Simulation summary

compound & symmetry & theory & reflectance at 450 nm [%] & reflectance at 550 nm [%] & reflectance at 633 nm [%] & reflectance at 650 nm [%] \\
\hline
Sr3Ir4Ga4 & I-43m & r2SCAN meta-GGA & 37 & 44 & 46 & 48 \\
Ba2SnSbO6 & Fm-3m & r2SCAN meta-GGA & 5 & 1 & 9 & 14 \\
ZrIr4Zn2Ge & P4/mmm & r2SCAN meta-GGA & 53 & 47 & 50 & 51 \\
Pd$_2$Pa$_3$Si$_4$ & C2/m, no. 12 & r2SCAN meta-GGA & 47 & 52 & 53 & 53 \\
ScIrPdZn & F-43m & r2SCAN meta-GGA & 44 & 56 & 61 & 62 \\
Ga$_4$Ce$_3$Cl & I4/mcm, no. 140 & r2SCAN meta-GGA & 48 & 50 & 51 & 51 \\
CaCu5-type Fe$_5$Th & - & r2SCAN meta-GGA & 55 & 60 & 58 & 59 \\
YbPb2P2 & R-3m & r2SCAN+rVV10 & 41 & 38 & 40 & 40 \\
CuPt$_2$Pd$_2$ & Immm, no. 71 & r2SCAN meta-GGA & 65 & 70 & 74 & 74 \\
Ru$_2$MgY$_3$ & P4/mmm, no. 123 & r2SCAN meta-GGA & 44 & 49 & 53 & 53 \\
Ga$_2$Cu$_4$Sr & I4/mcm, no. 140 & r2SCAN meta-GGA & 45 & 45 & 61 & 66 \\
ZnCu$_{12}$Ge$_3$ & P4/mmm, no. 123 & r2SCAN meta-GGA & 46 & 74 & 85 & 86 \\
Sr4ZnGa3 & Imm2 & r2SCAN meta-GGA & 51 & 51 & 51 & 50 \\
Sr4Ag2Au5 & P2/m & r2SCAN meta-GGA & 50 & 52 & 49 & 48 \\
InZn$_2$Ir$_2$RhY$_3$ & Amm2, no. 38 & r2SCAN meta-GGA & 53 & 56 & 57 & 57 \\
CaNi2RhGa4 & R-3m & r2SCAN meta-GGA & 43 & 51 & 56 & 58 \\